| crystal | symmetry | method | optical reflectivity R at 450 nm [%] | optical reflectivity R at 550 nm [%] | optical reflectivity R at 633 nm [%] | optical reflectivity R at 650 nm [%] |
|---|---|---|---|---|---|---|
| Ru6La2CaP6 | Immm | r²SCAN | 47 | 42 | 44 | 44 |
| Mo2Rh9Cu | P4/mmm | r²SCAN | 74 | 75 | 76 | 76 |
| Al2Ir2Mn2TaZr | P-4m2 | r²SCAN | 43 | 46 | 48 | 48 |
| Ca6Sr2P | Fm-3m | r²SCAN | 31 | 46 | 51 | 51 |
| AlZn3Hf3 | Imm2 | r²SCAN | 46 | 46 | 47 | 47 |
| BiSb3 | R-3m | r2SCAN+rVV10 | 77 | 73 | 68 | 68 |
| YAgGa3 | I4mm | r²SCAN | 61 | 62 | 64 | 63 |
| Fe3W | P4/mmm | r²SCAN | 53 | 55 | 58 | 58 |
| Sn2Ag3Mg2 | Immm | r²SCAN | 64 | 56 | 60 | 63 |
| YSr3B24 | Pmmm | r²SCAN | 30 | 25 | 20 | 19 |
| Ti2MoSn | P4/mmm | r²SCAN | 51 | 55 | 58 | 58 |
| Zn3CuNi5 | P-62m | r²SCAN | 46 | 60 | 64 | 65 |